## MgHgZn6S4Te4 in Pm
r2SCAN results
remark: doubtful: it includes the strain energy of another functional's geometry
E_mix (ref. MgZn3S2Te2 and HgZn3S2Te2, both R3m): -1.802 meV/atom